DFT results

Within PBE, cubic ordered Ba₀.₅Sr₀.₅MoO₃ in Fm3̄m, cubic is found to have a calculated energy band gap of 0.00 eV. orthorhombic ordered Sn₀.₅Ge₀.₅Se in Pmc2₁, orthorhombic (-3% uniaxial strain along [100]) was studied in HSE06@PBE, where its calculated energy band gap equals 1.00 eV. Within HSE06, orthorhombic TiGeO₄ in Cmmm, orthorhombic is found to have a calculated energy band gap of 2.81 eV. cubic SrTiO3 in Pm-3m (-3% biaxial strain in the (111) plane) was studied in PBEsol, where its calculated energy band gap equals 1.75 eV. Experimentally, unstrained SrTiO3 (Pm-3m) has a band gap of 3.2 eV (bulk). Within LDA, rhombohedral CaRu₂ZrO₆ in R32, rhombohedral is found to have a calculated energy band gap of 0.00 eV. orthorhombic ordered W₁.₅Mo₁.₅BP in Amm2, orthorhombic was studied in PBEsol, where its calculated energy band gap equals 0.00 eV. monoclinic ScInSi₂O₇ in C2, monoclinic was studied in r²SCAN0, where its calculated energy band gap equals 6.61 eV. Mg3ScGaO6 in R3m was studied in r2SCAN, where its calculated energy band gap equals 3.30 eV. Within r²SCAN+rVV10, VPb3 in Pm-3n is found to have a calculated energy band gap of 0.00 eV. Within PBE, cubic Ag₂S (silver(I) sulfide) in Fm3̄m, cubic is found to have a calculated energy band gap of 0.00 eV. When Ag2S (P21/c) is measured, the band gap is 1.1 eV. Within revTPSS, cubic HoAs (holmium monoarsenide) in Fm3̄m, cubic (+3% biaxial strain in the (110) plane, other dimensions held) (remark: not the ground state) is found to have a calculated energy band gap of 0.00 eV. Within GW (G0W0@PBE), LT-TiPtGe (+1.6% uniaxial strain along [001]) is found to have a calculated energy band gap of 1.18 eV. Within HSE06@PBE, orthorhombic ordered Mg₀.₇₅Zn₀.₂₅S₀.₇₅Se₀.₂₅ in Pmm2, orthorhombic (-1% biaxial strain in the (001) plane) is found to have a calculated energy band gap of 3.61 eV. cubic perovskite rubidium trifluorozincate was studied in GW (G0W0@PBEsol), where its calculated energy band gap equals 7.41 eV. hexagonal AlBN₂ in P6̄2m, hexagonal was studied in r2SCAN, where its calculated energy band gap equals 3.09 eV. Within PBEsol, 33R-carborundum in R3m, rhombohedral is found to have a calculated energy band gap of 1.87 eV. When it is measured, the band gap is 3.0 eV (33R). triclinic Ag₄TeO₅ in P1̄, triclinic (on the lattice of Na4TeO5) was studied in revPBE+D3(BJ), where its calculated energy band gap equals 0.00 eV. Within PBE, tetragonal PbGeC₂ in P4̄m2, tetragonal (-2% uniaxial strain along [110]) (remark: doubtful: the gap is so narrow that the bands may be crossed or inverted) is found to have a calculated energy band gap of 0.05 eV. Within PBEsol, orthorhombic ordered Sn₀.₅Ge₀.₅Se₀.₅Te₀.₅ in Pmm2, orthorhombic (+1.5% biaxial strain in the (001) plane) is found to have a calculated energy band gap of 0.00 eV. Within HSE06@PBE, a 2D slab of WSSe is found to have a calculated energy band gap of 2.35 eV. tetragonal ScAgOS in I4̄m2, tetragonal was studied in r2SCAN, where its calculated energy band gap equals 0.62 eV. rhombohedral In₂S₃ (indium sulphide) in R3̄, rhombohedral was studied in B3LYP, where its calculated energy band gap equals 1.91 eV. Measurements on In2S3 (β, I41/amd) find a band gap of 2.0 eV. Within HSE06, triclinic ordered KLi₄Ta₀.₅Nb₀.₅O₅ in P1, triclinic is found to have a calculated energy band gap of 5.70 eV. hexagonal ordered Ge₁.₅Si₁.₅N₄ in P6̄, hexagonal was studied in r2SCAN, where its calculated energy band gap equals 3.74 eV. monoclinic LaScSi₂O₇ in C2, monoclinic (at 12 GPa) was studied in PBE0, where its calculated energy band gap equals 7.60 eV. Within PBE+D3(BJ), trigonal InGaNAs in P3m1, trigonal (+1% uniaxial strain along [0001]) is found to have a calculated energy band gap of 0.00 eV. rhombohedral ordered ZnIn₀.₅Al₁.₅O₄ in R3̄m, rhombohedral (+3.6% shear strain between [1-100] and [0001]) was studied in r²SCANh, where its calculated energy band gap equals 4.29 eV. Within HSE03, rhombohedral SbFeO₃ in R3c, rhombohedral is found to have a calculated energy band gap of 2.60 eV. Within GW (G0W0@PBE), Ba2SrO3 in P-3m1 is found to have a calculated energy band gap of 3.79 eV. Within GW (G0W0@PBE), LiCdF3 in Pm-3m is found to have a calculated energy band gap of 5.38 eV. monoclinic BaSnS₂ in P2₁/c, monoclinic was studied in HSE06@PBE, where its calculated energy band gap equals 2.34 eV. Measurements on it find a band gap of 2.4 eV (monoclinic). monoclinic ordered Mg₀.₅Zn₀.₅O in Cm, monoclinic (Cm order with 44% unlike pairs) was studied in RPBE, where its calculated energy band gap equals 1.94 eV. Measurements on Mg0.5Zn0.5O (alloy) find a band gap of 4.5 eV (film, metastable solid solution).